{"formula": "Ru(0001) (clean surface)", "case": "surface Ru atom (bonded to 9 Ru, and to C and Ru of the adsorbate; 0.1 Å above the adsorbate-free surface's top heavy atom; one of 2 alike) beside intact adsorbed RuCp2, at a coverage of 0.99/nm²", "xc": "PBEsol ΔSCF on r2SCAN+rVV10 geometries", "remark": "its lab check passed, but had no case like this; partly dissociated, with a bond stretched by over 18%; at best metastable, as a reacted form is lower", "core-level Ru 3d5/2 binding energy (from the Fermi level, calibrated to one measured line) [eV]": 279.80, "core-level Ru 3d5/2 binding-energy shift (relative to the substrate's own line) [eV]": -0.19}
{"formula": "RuAl(110) (clean surface)", "case": "surface Ru atom (bonded to 6 Al and 4 Ru, and to C of the adsorbate; 0.1 Å above the adsorbate-free surface's top heavy atom; one of 2 alike) beside reacted Mo(CO)6 (split into C5MoO5 (on Al and Ru) and CO (on Al and Ru)), at a coverage of 1.00/nm²", "xc": "PBEsol ΔSCF on r2SCAN+rVV10 geometries", "remark": "its lab check passed, but had no case like this; its calibration, in a metal, may not carry over; other products may be lower", "core-level Ru 3d5/2 binding energy (from the Fermi level, calibrated to one measured line) [eV]": 278.72}